Computed values

We ran r²SCAN on the palladium iridium oxide PdIr2O6 (P321, no. 150) and found that its mean Bader basin volume (Pd) is 10.8 Å³, its mean Bader basin volume (Ir) is 11.9 Å³ and its mean Bader basin volume (O) is 9.9 Å³.

We ran r²SCAN on ThRh2B2C (I4/mmm, no. 139) and found that its mean Bader basin volume (Th) is 19.4 Å³, its mean Bader basin volume (Rh) is 16.0 Å³, its mean Bader basin volume (B) is 5.5 Å³ and its mean Bader basin volume (C) is 13.9 Å³.

We ran r²SCAN on intermetallic YSc2Ag6 (C2/m, no. 12) and found that its mean Bader basin volume (Y) is 15.1 Å³, its mean Bader basin volume (Sc) is 11.9 Å³ and its mean Bader basin volume (Ag) is 23.0 Å³.

When intermetallic Ta5VMn4 (P4/mmm, no. 123) is calculated with r²SCAN, the mean Bader basin volume (Ta) is 15.4 Å³, the mean Bader basin volume (V) is 12.2 Å³ and the mean Bader basin volume (Mn) is 13.9 Å³.

We ran r²SCAN on Bi14Mo5O36 (C2) and found that its mean Bader basin volume (Bi) is 18.9 Å³, its mean Bader basin volume (Mo) is 10.0 Å³ and its mean Bader basin volume (O) is 14.4 Å³.

When the titanium iridium nitride Ti3IrN (Cmcm, no. 63) is calculated with r²SCAN, the mean Bader basin volume (Ti) is 10.0 Å³, the mean Bader basin volume (Ir) is 25.7 Å³ and the mean Bader basin volume (N) is 11.4 Å³.

When intermetallic Zr6FeAg2 (P-62m, no. 189) is calculated with r²SCAN, the mean Bader basin volume (Zr) is 18.7 Å³, the mean Bader basin volume (Fe) is 20.0 Å³ and the mean Bader basin volume (Ag) is 25.8 Å³.

We ran r²SCAN+rVV10 on the silver hafnium telluride Ag3HfTe4 (P-43m, no. 215) and found that its mean Bader basin volume (Ag) is 23.8 Å³, its mean Bader basin volume (Hf) is 16.1 Å³ and its mean Bader basin volume (Te) is 41.3 Å³.

When OsSbSe (P2_1/c, no. 14) is calculated with r²SCAN, the mean Bader basin volume (Os) is 18.6 Å³, the mean Bader basin volume (Sb) is 21.5 Å³ and the mean Bader basin volume (Se) is 20.3 Å³.

We ran r²SCAN on the lanthanum nickel silicide LaNi9Si4 (I4/mcm, no. 140) and found that its mean Bader basin volume (La) is 19.2 Å³, its mean Bader basin volume (Ni) is 11.7 Å³ and its mean Bader basin volume (Si) is 12.0 Å³.

When intermetallic LiHoPtSn (F-43m, no. 216) is calculated with r²SCAN, the mean Bader basin volume (Li) is 3.6 Å³, the mean Bader basin volume (Ho) is 16.3 Å³, the mean Bader basin volume (Pt) is 28.1 Å³ and the mean Bader basin volume (Sn) is 26.0 Å³.

We ran r²SCAN on intermetallic Nb6VGa (Pm-3, no. 200) and found that its mean Bader basin volume (Nb) is 17.6 Å³, its mean Bader basin volume (V) is 14.0 Å³ and its mean Bader basin volume (Ga) is 18.4 Å³.

When intermetallic CaAgBi2 (P4/nmm, no. 129) is calculated with r²SCAN+rVV10, the mean Bader basin volume (Ca) is 14.7 Å³, the mean Bader basin volume (Ag) is 22.6 Å³ and the mean Bader basin volume (Bi) is 34.7 Å³.

When Rb2LiAlP2 (Ibam) is calculated with r²SCAN+rVV10, the mean Bader basin volume (Rb) is 28.1 Å³, the mean Bader basin volume (Li) is 3.9 Å³, the mean Bader basin volume (Al) is 6.5 Å³ and the mean Bader basin volume (P) is 39.9 Å³.

When DyRh2B2C (I4/mmm, no. 139) is calculated with r²SCAN, the mean Bader basin volume (Dy) is 15.0 Å³, the mean Bader basin volume (Rh) is 16.2 Å³, the mean Bader basin volume (B) is 5.4 Å³ and the mean Bader basin volume (C) is 15.0 Å³.

We ran r²SCAN on intermetallic MgZr2Al2 (P4/mbm, no. 127) and found that its mean Bader basin volume (Mg) is 7.5 Å³, its mean Bader basin volume (Zr) is 19.6 Å³ and its mean Bader basin volume (Al) is 26.2 Å³.